DFT results

Within GGA-PBEsol, Co2ZnGe2 (space group P-3m1) is found to have a cell volume per atom of 13.1 A^3/atom.